Simulation summary

Crystal & Space group & System & Theory & Lowest optical phonon at the zone centre (negative if imaginary) [cm⁻¹] \\
\hline
PtAlSi & F-43m & - & DFT (r2SCAN) & 246.4 \\
Ti2BN & Cmcm & +2.25% shear strain between [100] and [010] & PET-OMat-S (machine-learned potential) & 180.7 \\